Computed values

Formula, Symmetry, Case, Theory, Remark, Result
As2 Ba1 Cr2 (101), No. 139, 11.4 Å slab, DFT-PBEsol, not the ground state, mean distance to the nearest neighbour 2.565 Å; distance between the film's outermost nuclei 10.16 Å; shortest distance between two atoms 2.372 Å
ThOSe, P4/nmm, "(100) surface, 10.0 Å film", DFT-r2SCAN, -, mean distance to the nearest neighbour 2.563 Å; distance between the film's outermost nuclei 8.249 Å; shortest distance between two atoms 2.254 Å
Ge3 H1, -, "sheet, Br substitution at the outermost H sites", DFT-PBEsol, -, mean distance to the nearest neighbour 2.387 Å; height between the outermost atoms 11.96 Å; distance from a replaced site to the nearest atom of the rest of the film 2.319 Å
Al1 Zr2 (101), No. 140, 12.7 Å slab, DFT-PBE, -, mean distance to the nearest neighbour 2.824 Å; distance between the film's outermost nuclei 10.99 Å; shortest distance between two atoms 2.686 Å
disilicon carbide (010), No. 20, 7.3 Å slab, DFT-PBE, -, mean distance to the nearest neighbour 1.861 Å; distance between the film's outermost nuclei 6.142 Å; shortest distance between two atoms 1.809 Å
RuTi, Pm-3m, "(110) surface, 10.7 Å film", DFT (LDA), -, mean distance to the nearest neighbour 2.562 Å; distance between the film's outermost nuclei 8.572 Å; shortest distance between two atoms 2.484 Å
Nb2 Pd1 S6, No. 12, "sheet, 1L", PBE+D3(BJ), -, mean distance to the nearest neighbour 2.402 Å; height between the outermost atoms 3.679 Å; lattice constant a 3.240 Å; lattice constant b 18.03 Å
Co1 Pt1, -, "(001) film, ~9 Å slab cut parallel to {311} of the cubic parent structure, with Ni occupying the outermost Pt sites", DFT-PBEsol, -, mean distance to the nearest neighbour 2.405 Å; height between the outermost atoms 6.557 Å; distance from a replaced site to the nearest atom of the rest of the film 2.348 Å
Cd1 Ge1 I6, No. 149, "sheet, layer count 3", PBE+D3(BJ), -, mean distance to the nearest neighbour 2.810 Å; height between the outermost atoms 17.01 Å; mean spacing of the layers 6.839 Å
Lu1 O3 Y1 (112̄0), No. 164, 5.4 Å slab, DFT-PBE, -, mean distance to the nearest neighbour 2.161 Å; distance between the film's outermost nuclei 3.952 Å; shortest distance between two atoms 2.042 Å
ordered Mg₀.₅Zn₀.₅O (101̄0), No. 166, 3.5 Å slab, DFT-PBEsol, -, mean distance to the nearest neighbour 1.982 Å; distance between the film's outermost nuclei 2.305 Å; shortest distance between two atoms 1.964 Å
Mg2ZnO3, P-3m1, "(10-10) surface, 7.8 Å film", DFT-PBEsol, -, mean distance to the nearest neighbour 1.960 Å; distance between the film's outermost nuclei 6.888 Å; shortest distance between two atoms 1.876 Å
Cr1 Ni1 Te2 (010), No. 44, 11.4 Å slab, DFT-PBE, -, mean distance to the nearest neighbour 2.626 Å; distance between the film's outermost nuclei 11.13 Å; shortest distance between two atoms 2.580 Å
Cd1 Hf4 Pt1 (100), No. 12, 11.5 Å slab, DFT-PBE, -, mean distance to the nearest neighbour 2.833 Å; distance between the film's outermost nuclei 9.577 Å; shortest distance between two atoms 2.675 Å
wurtzite BP, P63mc, "(11-20) surface, 14.4 Å film", DFT-PBE, -, mean distance to the nearest neighbour 1.933 Å; distance between the film's outermost nuclei 12.90 Å; shortest distance between two atoms 1.863 Å
PbSnS2, R-3m, "(11-20) surface, 4.2 Å film", DFT-PBE, -, mean distance to the nearest neighbour 2.662 Å; distance between the film's outermost nuclei 2.094 Å; shortest distance between two atoms 2.632 Å
In2 P3 Tl1 (112̄0), No. 156, 4.2 Å slab, DFT-PBEsol, -, mean distance to the nearest neighbour 2.499 Å; distance between the film's outermost nuclei 2.682 Å; shortest distance between two atoms 2.483 Å
ordered CdS₀.₈Se₀.₂ (112̄0), No. 160, 6.2 Å slab, DFT-PBEsol, -, mean distance to the nearest neighbour 2.487 Å; distance between the film's outermost nuclei 4.731 Å; shortest distance between two atoms 2.451 Å
ScY2AlO6, P-6m2, "(11-20) surface, 7.1 Å film", DFT-r2SCAN, -, mean distance to the nearest neighbour 1.964 Å; distance between the film's outermost nuclei 5.427 Å; shortest distance between two atoms 1.761 Å
As2 Ga3 Sb1 (112̄0), No. 156, 6.2 Å slab, DFT-PBEsol, -, mean distance to the nearest neighbour 2.481 Å; distance between the film's outermost nuclei 4.930 Å; shortest distance between two atoms 2.430 Å
δ′-niobium(III) nitride (101̄0), No. 194, 10.1 Å slab, DFT-r2SCAN, -, mean distance to the nearest neighbour 2.179 Å; distance between the film's outermost nuclei 8.831 Å; shortest distance between two atoms 2.112 Å
Pd3 Pt2, -, "(100) film, ~8 Å slab cut parallel to {211} of the cubic parent structure, with Ni occupying the outermost Pd sites", DFT-PBE, -, mean distance to the nearest neighbour 2.607 Å; height between the outermost atoms 6.563 Å; distance from a replaced site to the nearest atom of the rest of the film 2.522 Å
ordered Ta₀.₅Nb₀.₅Ga₃ (010), No. 12, 7.7 Å slab, DFT-PBE, -, mean distance to the nearest neighbour 2.648 Å; distance between the film's outermost nuclei 6.088 Å; shortest distance between two atoms 2.618 Å
NiTeSe, P3m1, "(11-20) surface, 9.3 Å film", DFT-PBEsol, -, mean distance to the nearest neighbour 2.364 Å; distance between the film's outermost nuclei 7.575 Å; shortest distance between two atoms 2.281 Å